Compound & Space group & System & Method & Remark & Result & observed \\
\hline
orthorhombic V2MoS8 & #35 & under 1 GPa & rev-vdW-DF2 & - & near-Fermi-level density of states (DOS, window half-width ≈ 0.4 eV) 0.370 states/eV per atom & - \\
trigonal Pb7SiC4 & #156 & under 8 GPa & HSE & - & near-Fermi-level density of states (DOS, window half-width ≈ 0.4 eV) 0.262 states/eV per atom & - \\
trigonal W3VS6Se2 & #156 & - & rVV10 & - & near-Fermi-level density of states (DOS, window half-width ≈ 0.4 eV) 0.145 states/eV per atom; spin polarisation near the Fermi level -27.61 %; maximum spin magnetic moment on a single atom 0.805 μB & - \\
orthorhombic Mn3C & #62 & - & GGA-PBEsol & - & near-Fermi-level density of states (DOS, window half-width ≈ 0.4 eV) 1.127 states/eV per atom & - \\
tetragonal Mg2Pt9Ru & #123 & - & vdW-DF2 & - & near-Fermi-level density of states (DOS, window half-width ≈ 0.4 eV) 0.974 states/eV per atom & - \\
monoclinic Hf2IrPdSi2 & #11 & - & HSE & - & near-Fermi-level density of states (DOS, window half-width ≈ 0.4 eV) 0.395 states/eV per atom & - \\
MnTiSb2 & P-3m1 & spins parallel & HSE & - & near-Fermi-level density of states (DOS, window half-width ≈ 0.4 eV) 0.303 states/eV per atom; spin polarisation near the Fermi level 3.81 %; maximum spin magnetic moment on a single atom 3.923 μB & - \\
CuAl2-type In2Cu & - & - & WC & - & near-Fermi-level density of states (DOS, window half-width ≈ 0.4 eV) 0.366 states/eV per atom & - \\
triclinic Ag3AuSb4Te4 & #2 & ordering with P-1 symmetry, 50% of pairs unlike & optB88-vdW & - & near-Fermi-level density of states (DOS, window half-width ≈ 0.4 eV) 0.297 states/eV per atom & - \\
trigonal Sc3TeS2 & #164 & - & r2SCAN+D3(BJ) & - & near-Fermi-level density of states (DOS, window half-width ≈ 0.4 eV) 0.567 states/eV per atom & - \\
Cu6ZnO8 & Fm-3m & -0.5% uniaxial strain along [111] & GGA-PBEsol & - & near-Fermi-level density of states (DOS, window half-width ≈ 0.4 eV) 0.473 states/eV per atom; E_strained − E_unstrained 0.090 meV/atom; σ (uniaxial, tension positive) -0.439 GPa & - \\
monoclinic Sr2CaCoS6 & #14 & - & GGA-PBEsol & - & near-Fermi-level density of states (DOS, window half-width ≈ 0.4 eV) 0.712 states/eV per atom; spin polarisation near the Fermi level -27.32 %; G_VRH 20.13 GPa; isotropic Young's modulus in the Voigt–Reuss–Hill (VRH) scheme 53.57 GPa; maximum spin magnetic moment on a single atom 0.465 μB; Poisson's ratio (Voigt–Reuss–Hill average) 0.331 & - \\
monoclinic Ta2MoAl7Co & #8 & - & r²SCAN & - & near-Fermi-level density of states (DOS, window half-width ≈ 0.4 eV) 0.384 states/eV per atom; G_VRH 86.40 GPa; isotropic Young's modulus in the Voigt–Reuss–Hill (VRH) scheme 218.1 GPa; Poisson's ratio (Voigt–Reuss–Hill average) 0.262; longitudinal acoustic velocity (polycrystalline average) 6.152 km s⁻¹; polycrystalline shear wave velocity 3.493 km s⁻¹ & - \\
trigonal VWS2Se2 & #164 & - & HLE17 & - & near-Fermi-level density of states (DOS, window half-width ≈ 0.4 eV) 0.156 states/eV per atom; spin polarisation near the Fermi level 60.51 %; maximum spin magnetic moment on a single atom 1.525 μB & - \\
tetragonal MgZr2Pt9 & #123 & (110) plane strained biaxially by -1% & HSEsol & - & near-Fermi-level density of states (DOS, window half-width ≈ 0.4 eV) 0.401 states/eV per atom; E_strained − E_unstrained 4.381 meV/atom; mean in-plane normal stress in the tension-positive convention -4.462 GPa & - \\
1T-TiSe2 & - & at 4 GPa, starting from the P-3c1 structure & GAM & doubtful & near-Fermi-level density of states (DOS, window half-width ≈ 0.4 eV) 0.343 states/eV per atom & - \\
monoclinic CePd2Al3In5 & #8 & (100) plane strained biaxially by -3% & HSE & - & near-Fermi-level density of states (DOS, window half-width ≈ 0.4 eV) 0.227 states/eV per atom; spin polarisation near the Fermi level -0.27 %; maximum spin magnetic moment on a single atom 0.995 μB & - \\
rhombohedral CaPd4O8 & #166 & - & r2SCAN+rVV10 & doubtful: the average over energy may be far from the value at the Fermi level itself, and can even change the other way & near-Fermi-level density of states (DOS, window half-width ≈ 0.4 eV) 0.750 states/eV per atom & - \\
monoclinic CoPtSe4 & #12 & - & r²SCAN & - & near-Fermi-level density of states (DOS, window half-width ≈ 0.4 eV) 0.354 states/eV per atom & - \\
tetragonal Rh3Ni3Ru2Al8 & #99 & - & HSE03+SOC & - & near-Fermi-level density of states (DOS, window half-width ≈ 0.4 eV) 0.233 states/eV per atom & - \\
monoclinic SrCa3Ru2Ga2 & #8 & applied [010]–[100] shear of +3.38% & HSE & - & near-Fermi-level density of states (DOS, window half-width ≈ 0.4 eV) 0.552 states/eV per atom; E_strained − E_unstrained 1.641 meV/atom; σ_shear 0.528 GPa & - \\
monoclinic V9Nb2 & #12 & under 3 GPa & SCAN & - & near-Fermi-level density of states (DOS, window half-width ≈ 0.4 eV) 1.528 states/eV per atom & - \\
monoclinic Zr4HfAlN6 & #12 & (001) plane strained biaxially by +1% & GGA-PBEsol & - & near-Fermi-level density of states (DOS, window half-width ≈ 0.4 eV) 0.280 states/eV per atom; E_strained − E_unstrained 2.798 meV/atom; mean in-plane normal stress in the tension-positive convention 3.606 GPa & - \\
orthorhombic La4Cu4As3P & #44 & under 1.5 GPa & AM05 & - & near-Fermi-level density of states (DOS, window half-width ≈ 0.4 eV) 0.616 states/eV per atom & - \\
orthorhombic Sc7Ni2Te2 & #44 & +1.5% strain applied along the [100] axis & GGA-PBEsol & - & near-Fermi-level density of states (DOS, window half-width ≈ 0.4 eV) 0.962 states/eV per atom; E_strained − E_unstrained 1.364 meV/atom; σ (uniaxial, tension positive) 1.374 GPa & - \\
trigonal VCrC & #162 & - & r2SCAN+rVV10 & - & near-Fermi-level density of states (DOS, window half-width ≈ 0.4 eV) 0.681 states/eV per atom & - \\
tetragonal Y3ZnGa2 & #139 & (001) plane strained biaxially by +3% & HSE & - & near-Fermi-level density of states (DOS, window half-width ≈ 0.4 eV) 0.423 states/eV per atom & - \\
Hf4MoSi3 & I4/mcm & +0.8% biaxial strain in the (110) plane & r²SCAN & - & near-Fermi-level density of states (DOS, window half-width ≈ 0.4 eV) 0.491 states/eV per atom; E_strained − E_unstrained 2.428 meV/atom; mean in-plane normal stress in the tension-positive convention 2.833 GPa & - \\
Co & P4132 & -1.5% biaxial strain in the (110) plane & HSE & - & near-Fermi-level density of states (DOS, window half-width ≈ 0.4 eV) 0.321 states/eV per atom; spin polarisation near the Fermi level -41.75 %; maximum spin magnetic moment on a single atom 2.047 μB & unstrained Co (P63/mmc): ordered moment = 1.72 μB (for Co, 0 K, neutron diffraction) \\
triclinic FePt3Ni2 & #2 & ordered, space group C2/m & r2SCAN+rVV10 & - & near-Fermi-level density of states (DOS, window half-width ≈ 0.4 eV) 0.823 states/eV per atom; spin polarisation near the Fermi level -56.91 %; maximum spin magnetic moment on a single atom 3.324 μB & - \\
monoclinic Ca3LaRh4Sn8 & #8 & under 3 GPa & GGA-PBEsol & - & near-Fermi-level density of states (DOS, window half-width ≈ 0.4 eV) 0.388 states/eV per atom & - \\
trigonal GeSi3C3Sn & #156 & -1% strain applied along the [0001] axis & WC & - & near-Fermi-level density of states (DOS, window half-width ≈ 0.4 eV) 0.119 states/eV per atom & - \\